DFT results

Task: estimate the r2SCAN meta-GGA result for the (001) surface of K2MgGeSe4 (space group I-42m) (10.0 Å thick film).
Answer: E_vac − E_VBM 5.33 eV

Task: estimate the DFT (PBEsol) result for a (110) slab of Mg-Ti-Zn compound MgTiZn2 (ca. 9 Å thick, outermost magnesium exchanged for cadmium).
Answer: WF 4.67 eV

Q: What does BEEF-vdW give for a Cu atom occupying a Fe lattice site (CuFe) (site 2 of 5) in iron cobalt boride Fe7CoB4 (space group Amm2) (sublattice concentration 1/21)?
A: The average DOS within approximately ±0.4 eV of the Fermi level is 0.737 states/eV per atom, the spin polarization near the Fermi level is -28.74 %, the net μ_spin per cell is 42.59 μ_B and the largest local magnetic moment (spin contribution) is 2.213 μ_B.

Q: What does r²SCAN+D3(BJ)-ATM give for a neutral C vacancy defect (VC) in YAlCO (space group P6_3mc) (32-atom supercell, referenced to the pure elements)?
A: The E_f is 2.96 eV.

Task: estimate the r2SCAN meta-GGA result for the (010) surface of Ni-Cu-Ga compound Ni3Cu2Ga (space group Cmmm) (10.9 Å thick film).
Answer: mean nearest-neighbour distance 2.438 angstrom, geometric slab thickness excluding atomic radii 9.126 angstrom and shortest interatomic distance 2.397 angstrom

Task: estimate the HSE06 hybrid DFT result for the (010) surface of LaY2ScO6 (space group Cm) (7.4 Å film).
Answer: calculated minimum vertical band gap 4.124 eV

Q: What does HSE06 hybrid DFT give for a neutral N self-interstitial (N_i) in Ga2AlBN4 (space group P-42m) (32 atoms per supercell)?
A: The greatest distance moved by any host atom is 0.682 angstrom.

Q: What does HSE06+D3(BJ) give for ordered Zr0.75Ti0.25Se0.25Te1.75 (space group P3m1)?
A: The average DOS within approximately ±0.4 eV of the Fermi level is 0.246 states/eV per atom.

Task: estimate the DFT (PBEsol) result for a Mn atom occupying a Li lattice site (MnLi) in cesium lithium mercury telluride CsLiHgTe2 (space group I-4m2) (sublattice concentration 1/5).
Answer: substitution energy E_sub 2.62 eV

Task: estimate the vdW-DF-C09 result for a vanadium atom occupying a Hf lattice site in lutetium scandium hafnium oxide LuScHfO5 (space group Cmc2_1) (sublattice concentration 1/4).
Answer: net μ_spin per cell 1 μ_B and largest local magnetic moment (spin contribution) 0.944 μ_B

Task: estimate the optPBE-vdW result for a Li atom occupying a Zn lattice site (LiZn) (site 2 of 2) in Ca-Zn compound CaZn (space group P6_3/mmc) (sublattice concentration 1/16).
Answer: average DOS within approximately ±0.4 eV of the Fermi level 0.786 states/eV per atom

Q: What does DFT-LDA give for a neutral I-on-Ge antisite in CsGeBrI2 (space group P1) (30-atom cell)?
A: The calculated occupied-unoccupied gap is 0.000 eV.

Task: estimate the TM result for a neutral Mo vacancy defect (VMo) in niobium molybdenum nitride Nb3MoN4 (space group P-6m2) (32 atoms per supercell).
Answer: average DOS within approximately ±0.4 eV of the Fermi level 0.307 states/eV per atom

Q: What does vdW-DF2 give for the (100) surface of Mg-Pt-In compound MgPtIn4 (space group I4/mcm) (6.9 Å thick film) (remark: doubtful)?
A: The average DOS within approximately ±0.2 eV of the Fermi level is 0.453 states/eV per atom.

Task: estimate the DFT (PBEsol) result for Zr2FeAl3 (space group R-3m).
Answer: average DOS within approximately ±0.4 eV of the Fermi level 0.949 states/eV per atom, spin polarization near the Fermi level -8.08 % and largest local magnetic moment (spin contribution) 1.753 μ_B

Q: What does DFT (PBEsol) give for the (100) surface of Mg-Pd-Cu compound Mg3PdCu (space group Cmcm) (4.5 Å thick film)?
A: The surface energy σ is 1.02 J/m2.